Computed values

adsorbate-free Mo (110) facet, surface Mo atom (bonded to 10 Mo, and to C of the adsorbate; level with the adsorbate-free surface's top heavy atom; one of 2 alike) beside the adsorbed product of the step InMe3 → InMe2* + Me*, coverage 0.89 per nm² by r2SCAN ΔSCF on r2SCAN+rVV10 geometries (remark: its lab check passed, but had no case like this; the product may have lower forms) → Mo 3d5/2 core-level binding energy (CLBE, Fermi-level reference, aligned to one measured peak) 227.73 eV, molybdenum 3d5/2 core-electron binding energy shift (ΔCEBE) from the same level in the substrate -0.16 eV, initial-state Mo 3d5/2 chemical shift referenced to the substrate signal -0.10 eV, Mo 3d5/2 XPS shift due to final-state effects, measured from the substrate's own peak -0.06 eV